DFT results

- Hf2N2Se (Immm, no. 71), P incorporated on the Se sublattice (PSe), 1 of 5 replaced: r2SCAN+D3(BJ) net magnetic moment of the simulation cell (spin only) 1 μB, maximum site-projected spin moment 0.536 μB
- Y10In3Te3 (P-62m, no. 189), S incorporated on the Te sublattice (STe), 1 of 6 replaced: PBEsol DOS near EF (about ±0.4 eV) 0.785 states/eV per atom
- SrIr2Zn (R-3m, no. 166), Fe incorporated on the Ir sublattice (FeIr), 1 of 16 replaced: r2SCAN (remark: doubtful) substitutional energy 0.30 eV
- Li2PdBr6 (P-31m, no. 162), neutral Br on the Li site (BrLi), 27-atom supercell: r2SCAN calculated widest band gap in the vicinity of the Fermi level 0.566 eV, calculated E_LUMO − E_HOMO 0.000 eV